DFT results

Crystal, System, Method, Remark, Gain of s electrons in the atom's sphere (relative to the same atom without the defect)
amorphous Ga-Zn oxide (Ga:Zn = 2:1), "Ga atom (with a share of the trapped electrons; neighbours O at 1.88, 1.92 and 2.06 Å; nearest metal Zn at 2.41 Å; 2.23 Å from the defect) at an O vacancy (charge 0; the missing O was bonded to 2 Ga and 2 Zn; nearest metals Zn at 2.1 Å, Ga at 2.2 Å, Ga at 2.2 Å, Zn at 2.3 Å and Ga at 3.5 Å)", r²SCAN, a learned potential made the glass, 0.15
a-InGaZnO₄ at a low density of 5.53 g/cm³, "Zn atom (with a share of the trapped electrons; neighbours O at 1.98 and 1.98 Å; H at 1.94 Å; nearest metal Ga at 2.49 Å; 1.23 Å from the defect) at an O vacancy holding one H (charge -1; as H on metal; the missing O was bonded to 1 Ga and 2 Zn; nearest metals Zn at 1.2 Å, Zn at 1.8 Å, Ga at 1.9 Å, Zn at 3.3 Å and Ga at 3.8 Å)", r²SCAN, "a learned potential made the glass; it may ionize in a larger cell; metals trap two of the electrons, and in HSE06 such forms are almost never as stable as charge +1", 0.07
amorphous oxide with a metal composition of In:Ga:Zn = 1:4:1, "Ga atom (with a share of the trapped electrons; neighbours O at 1.88, 1.89 and 2.01 Å; nearest metal Ga at 2.43 Å; 1.48 Å from the defect) at an O vacancy (charge 0; the missing O was bonded to 3 Ga; nearest metals Ga at 1.5 Å, Ga at 1.6 Å, Ga at 2.6 Å, Ga at 3.5 Å and Zn at 3.5 Å)", r²SCAN, a learned potential made the glass, 0.11
amorphous oxide with a metal composition of In:Ga:Zn = 4:1:1, "In atom (with a share of the trapped electrons; neighbours O at 2.12, 2.20, 2.28 and 2.36 Å; nearest metal In at 3.16 Å; 1.87 Å from the defect) at an O vacancy holding one H (charge -1; as H on metal; the missing O was bonded to 4 In; nearest metals In at 1.9 Å, In at 1.9 Å, In at 2.2 Å, In at 2.7 Å and In at 3.9 Å)", r²SCAN, "a learned potential made the glass; it may ionize in a larger cell; metals trap two of the electrons, and in HSE06 such forms are almost never as stable as charge +1", 0.16
a-In₂O₃, "In atom (with a share of the trapped electrons; neighbours O at 2.12, 2.19, 2.26, 2.36 and 2.52 Å; nearest metal In at 3.26 Å; 2.86 Å from the defect) at interstitial H (charge -1; as a hydroxyl; nearest metals In at 2.5 Å, In at 2.7 Å, In at 2.9 Å, In at 2.9 Å and In at 3.1 Å)", r²SCAN, "a learned potential made the glass; the structure isn't a minimum in HSE06; it may ionize in a larger cell; metals trap two of the electrons, and in HSE06 such forms are almost never as stable as charge +1", 0.08
amorphous In-Ga-Zn oxide (In:Ga:Zn = 1:1:4), "In atom (with a share of the trapped electrons; neighbours O at 2.08, 2.15, 2.24, 2.41 and 2.48 Å; nearest metal Ga at 2.58 Å; 1.77 Å from the defect) at an O vacancy with one H 4.2 Å away (charge -1; as H on metal; the missing O was bonded to 1 In and 3 Zn; the metals nearest to the vacant site are Ga at 1.5 Å, In at 1.8 Å, Zn at 2.5 Å, Zn at 2.6 Å and Zn at 3.3 Å)", r²SCAN, "a learned potential made the glass; metals trap two of the electrons, and in HSE06 such forms are almost never as stable as charge +1", 0.09
a-Ga₂O₃, "Ga atom (with a share of the trapped electrons; neighbours O at 1.87, 1.88 and 1.91 Å; nearest metal Ga at 2.40 Å; 3.31 Å from the defect) at interstitial H (charge -1; as a hydroxyl; nearest metals Ga at 2.3 Å, Ga at 2.3 Å, Ga at 2.4 Å, Ga at 2.5 Å and Ga at 2.9 Å)", r²SCAN, a learned potential made the glass; metals trap two of the electrons; includes a lasting rearrangement of the glass, 0.08
amorphous gallium zinc oxide with an atomic Ga:Zn ratio of 1:2, "Ga atom (with a share of the trapped electrons; neighbours O at 1.86, 1.87 and 1.92 Å; nearest metal Ga at 2.62 Å; 1.56 Å from the defect) at an O vacancy (charge 0; the missing O was bonded to 3 Ga and 1 Zn; nearest metals Ga at 1.6 Å, Ga at 1.7 Å, Ga at 2.1 Å, Zn at 2.4 Å and Ga at 3.1 Å)", r²SCAN, a learned potential made the glass, 0.07
amorphous oxide with a metal composition of In:Ga:Zn = 1:3:6, "Ga atom (with a share of the trapped electrons; neighbours O at 1.88, 1.91 and 1.92 Å; nearest metal Zn at 2.56 Å; 1.56 Å from the defect) at an O vacancy (charge 0; the missing O was bonded to 1 Ga and 3 Zn; nearest metals Zn at 1.4 Å, Ga at 1.6 Å, Zn at 2.4 Å, Zn at 2.6 Å and Zn at 3.3 Å)", r²SCAN, a learned potential made the glass; includes a lasting rearrangement of the glass, 0.09